Computed values

compound & case & functional & remark & outward kinetic energy left to the HfF4 once it has escaped (estimated after a recoil of 4.487 eV) [eV] & outward kinetic energy left to the HfF4 once it has escaped (estimated after a recoil of 5.099 eV) [eV] & outward kinetic energy left to the HfF4 once it has escaped (estimated after a recoil of 8.498 eV) [eV] \\
\hline
rearranged form of fluorinated monoclinic HfO2(-111), with F, then modified (O replaced by 2 F: 4.6 per nm²) & recoil ejection of HfF4 from the surface, HfF4 with its shared ligands kicked outward normal to the surface, its Hf bonded to 2 surface F atoms and its F atoms making 2 bonds to surface Hf, Hf 1.26 Å under the uppermost atom, 1.31 nm², 0 K & r2SCAN molecular dynamics & not checked against measurements & 0.31 & 0.77 & 4.40 \\